Calculated properties

Crystal & Space group & System & Functional & Remark & Result \\
\hline
C$_{20}$H$_{10}$BF$_2$N$_3$S$_4$ & #2 & Vac$_{H}$ center, atomic position 2i: 0.34, 0.01, 0.49 & r²SCAN+rVV10 with HSE06 band edges & - & ε(-/0) − E$_v$ 1.67 eV; E$_c$ − ε(-/0) 0.72 eV \\
wurtz-kesterite Ag$_2$CdSnS$_4$ & - & Er$_{Cd}$ center & r²SCAN+rVV10 with HSE06 band edges & 4f levels left out & ε(0/+) − E$_v$ 1.56 eV; E$_c$ − ε(0/+) 0.02 eV \\